With RPBE//rev-vdW-DF2, we obtain for dissociation of adsorbed H<sub>2</sub> into 2 adsorbed H on Mo(110) precovered with 2.3 ethylbenzene per nm² (1.75 nm² cell, PhEt: ethylbenzene) (remark: any barrier to entering the layer is left out) an energy of the activated complex relative to the reactant in the gas phase of -0.18 eV.
With rev-vdW-DF2, we obtain for the reaction CH3CH2I* → C2H5* + I* on Rh(111) precovered with 2.5 Me-amd per nm² (1.57 nm² cell, Me-amd: N,N'-dimethylacetamidinate) (remark: this method missed its lab check on clean surfaces' barriers; any barrier to entering the layer is left out) an energy of the activated complex relative to the reactant in the gas phase of -0.66 eV.